Computed values

cubic Y2O3 [Ia-3], Si on Y's site, charge +2, C1 but nearly C2 symmetry, local vibrational mode: the 2nd highest of 4
functional: PBEsol at r2SCAN's lattice
remark: its lab check passed, but had no case like this
harm. freq.: 745 cm^-1